First-principles data

Formula  Functional  Remark  Thermochemical threshold energy at 0 K [eV]
the gas-phase ion-pair formation e⁻ + HfH(iPr)3 → Hf(iPr)3⁺ (rearranged) + H⁻ + e⁻  B2GP-PLYP-D3(BJ)//ωB97X-D3(BJ)  not checked against measurements  7.91
gas-phase dissociative electron attachment e⁻ + SH(OiPr) → S(OiPr) + H⁻  PBE0-D3(BJ)//ωB97X-D3(BJ)  not checked against measurements  2.52
gas-phase dissociative ionization e⁻ + In(NMe2)3 → In(NMe2)2⁺ + NMe2 + 2 e⁻  B2GP-PLYP-D3(BJ)//ωB97X-D3(BJ)  not checked against measurements; a ground state's spin is unsure  8.67
the gas-phase dissociative ionization e⁻ + In(SiMe3)Cl2 → InCl2⁺ + SiMe3 + 2 e⁻  PBE0-D3(BJ)//ωB97X-D3(BJ)  not checked against measurements  10.90
gas-phase ion-pair formation e⁻ + TiCl3(SMe) → TiCl2(SMe)⁺ (rearranged) + Cl⁻ + e⁻  CCSD(T)//ωB97X-D3(BJ)  not checked against measurements; some of this molecule's thresholds have a large triples correction  8.65
dissociative electron ionisation of isolated Ru(CO)2(NH3) (products: Ru(CO)(NH3), CO⁺, 2 e⁻)  ωB97M-V//ωB97X-D3(BJ)  not checked against measurements  15.94
gas-phase electron-impact dissociative ionization Pt(O2CH) + e⁻ → O2CH⁺ (rearranged) + Pt + 2e⁻  B2GP-PLYP-D3(BJ)//ωB97X-D3(BJ)  not checked against measurements; a ground state's spin is unsure  10.49
gas-phase dissociative ionization e⁻ + AlH2(OSiMe3) → AlH(OSiMe3)⁺ (rearranged) + H + 2 e⁻  ωB97M-V//ωB97X-D3(BJ)  not checked against measurements  9.96
the gas-phase dissociative electron attachment e⁻ + SiCl4(PMe3) → SiCl3(PMe3)⁻ (as loosely held pieces) + Cl  B2GP-PLYP-D3(BJ)//ωB97X-D3(BJ)  not checked against measurements  1.68
the gas-phase dissociative ionization e⁻ + GaCl2(OiPr) → GaCl2⁺ + OiPr + 2 e⁻  B2GP-PLYP-D3(BJ)//ωB97X-D3(BJ)  not checked against measurements  11.95
gas-phase dissociative ionization e⁻ + GaCl(NEtMe) → GaCl⁺ + NEtMe + 2 e⁻  ωB97M-V//ωB97X-D3(BJ)  not checked against measurements  10.65
gas-phase negative ion formation via e⁻ + MoO2Cl2 → MoO2Cl + Cl⁻  PBE0-D3(BJ)//ωB97X-D3(BJ)  not checked against measurements  0.69